First-principles data

compound & space group & method & remark & ΔE$_{f}$ [eV atom⁻¹] & experimental value \\
\hline
Rb$_{2}$ZnGeSe$_{4}$ & I$\bar{4}$2m & r2SCAN+rVV10 & - & -0.97 & - \\
Zr$_{2}$HgN & Cmcm & hybrid DFT (HSE06) & - & -1.13 & - \\
Li6SbO5I & F-43m & SevenNet-l3i5 (machine-learned potential) & - & -1.70 & - \\
Ca4Pd4LiZn & C2/m & hybrid DFT (HSE06) & - & -0.73 & - \\
CdHg$_{2}$SeTe$_{2}$ & I$\bar{4}$m2 & DFT-LDA & - & -0.22 & - \\
W4Ni3 & P6/mmm & PET-OMat-S (machine-learned potential) & - & 0.07 & - \\
ordered Ba$_{0.5}$Sr$_{0.25}$Ca$_{0.25}$S & P2/m & DFT (r2SCAN) & - & -2.43 & - \\
In3AlN3As & Cm & DFT-LDA & - & -0.36 & - \\
Ta$_{2}$CuAl & I4/mmm & SCAN & - & -0.15 & - \\
KNa$_{3}$TiS$_{4}$ & P$\bar{4}$3m & DFT-LDA & - & -1.36 & - \\
RbSrMg4 & F-43m & MS0 & - & 0.10 & - \\
ZnSiO3 & Amm2 & DFT (PBEsol) & - & -2.23 & ZnSiO3 (phase not stated): formation enthalpy -1260 kJ/mol, or -2.612 eV/atom (298 K) \\
Hf$_{5}$Zn & P$\bar{6}$2m & PET-OMAD-S (machine-learned potential) & - & -0.01 & - \\
Hg$_{5}$Cu & P4/mmm & optB88-vdW & - & 0.12 & - \\
ordered Si$_{0.5}$Ge$_{0.5}$TeI & P$\bar{1}$ & r2SCAN+D3(BJ) & - & -0.30 & - \\
MgAl$_{2}$Se$_{4}$ & P$\bar{4}$2m & DFT-LDA & - & -0.95 & - \\
Zn$_{2}$BeHgS$_{2}$Se$_{2}$ & No. 3 & hybrid DFT (HSE06) & - & -0.75 & - \\
BaMgAg2V2O8 & P-3 & hybrid DFT (HSE06) & - & -2.22 & - \\
ZrZn2Si & P4/mmm & optB88-vdW & - & -0.38 & - \\
BaPbSe$_{2}$ & R$\bar{3}$m & WC & doubtful: it includes the strain energy of another functional's geometry & -1.27 & - \\
GaB$_{2}$P$_{2}$Sb & P3m1 & RPA@r2SCAN & - & -0.06 & - \\
BaCu2Te2 & P-3m1 & DFT (PBEsol) & - & -0.66 & - \\
CdMg$_{2}$STe$_{2}$ & C222 & SevenNet-l3i5 (machine-learned potential) & - & -0.75 & - \\
HfZrTiTe$_{6}$ & R3 & HSE06+D3(BJ) & - & -0.94 & - \\
W2RuCuAl8 & P312 & MACE-MPA-0 (machine-learned potential) & - & -0.14 & - \\
Ba$_{4}$RhAsBrCl & P2/m & WC & - & -1.50 & - \\
KAgCu$_{2}$Br$_{4}$ & I222 & SCAN & - & -0.84 & - \\
HfNbC$_{2}$ & R3m & RPA@r2SCAN & - & -0.61 & - \\
Ta3Nb5Mo4 & I4/mmm & DFT (PBEsol) & - & -0.10 & - \\
Ti$_{2}$NiAg & P4/mmm & hybrid DFT (HSE06) & doubtful: it includes the strain energy of another functional's geometry & 0.00 & - \\
CaMgTl$_{2}$Br$_{3}$Cl$_{3}$ & P1 & DFT (PBEsol) & - & -1.61 & - \\
ordered In$_{0.25}$Al$_{0.75}$P$_{0.75}$Sb$_{0.25}$ & P3m1 & SevenNet-0 (machine-learned potential) & - & -0.38 & - \\